Within BEEF-vdW, Tl2AsBi (space group I-42d) (remark: doubtful: it includes the strain energy of another functional's geometry) is found to have a formation energy of 0.2 eV/atom.
Pb<sub>2</sub>Cd<sub>6</sub>S<sub>7</sub>Se (space group P3m1, #156) was studied in hybrid DFT (HSE06), where its computed smallest direct gap equals 1.871 eV and its median energy of the optical transitions equals 5.908 eV.
Within MS2, HfZr<sub>2</sub>NiSi<sub>4</sub> (space group Pm, #6) (-2.25% (010) biaxial strain, out-of-plane dimension fixed) is found to have a density of states within about 0.2 eV of the Fermi level of 0.477 states/eV per atom.
Ba2CaAu (space group Pmmn) was studied in PET-OMat-S (machine-learned potential), where its formation energy equals -0.4 eV/atom.
Within DFT (r2SCAN), CuAl3As2S2 (space group P-4m2) is found to have an elastic Debye temperature of 402.5 K.
Cd3Zn2S3Te2 (space group I-4m2) was studied in vdW-DF3-opt1, where its volume equals 26 Å³/atom.
Within rMS-RPBEl, Ba3EuTi4O10 (space group I4/mmm) (remark: doubtful: it includes the strain energy of another functional's geometry) is found to have a formation energy of -2.7 eV/atom.
Within DFT (PBEsol), In4Pd6SnPb (space group C2/m) (+1% biaxial strain in the (100) plane, other dimensions held) is found to have a density of states within about 0.4 eV of the Fermi level of 0.328 states/eV per atom, an energy relative to the unstrained cell of 2.880 meV/atom and a mean in-plane stress, positive in tension of 2.499 GPa.
Hf2Fe3Ni4 (space group C2/m) was studied in DFT (PBEsol), where its density of states within about 0.2 eV of the Fermi level equals 1.028 states/eV per atom, its spin polarisation near the Fermi level equals -14.10 % and its largest spin moment on one atom equals 1.493 μB.
Within r2SCAN+rVV10, CoTi<sub>2</sub>Te<sub>4</sub> (space group C2/m, #12) is found to have a density of states within about 0.2 eV of the Fermi level of 0.726 states/eV per atom.
RuNi<sub>2</sub>Pt<sub>2</sub>Pd (space group P4/mmm, #123) ((001) plane strained biaxially by +2%) was studied in PET-OMat-S (machine-learned potential), where its volume equals 14 Å³/atom.
Within PET-OMat-S (machine-learned potential), FeIr<sub>3</sub>Pd<sub>3</sub> (space group Cm, #8) (remark: not the ground state) is found to have a shear modulus (Hill average) of 99.49 GPa, a Young's modulus (Hill average) of 229.5 GPa, a Poisson's ratio (Hill average) of 0.154, a longitudinal speed of sound in a polycrystal of 3.949 km/s, a transverse speed of sound in a polycrystal of 2.526 km/s and an elastic Debye temperature of 339.0 K.